## H-terminated Si(111) (one H per surface Si) after addition of 2.6 HCl per nm², recoil ejection of Cl from the surface, T = 0 K, cell area A = 1.15 nm², outward recoil ⊥ surface, outermost Cl bound to 1 surface Si
DFT (r2SCAN) results
remark: this method missed its lab check on differences between elements' cohesive energies
vertical dissociation energy for removing a neutral chlorine atom at fixed geometry: 4.43 eV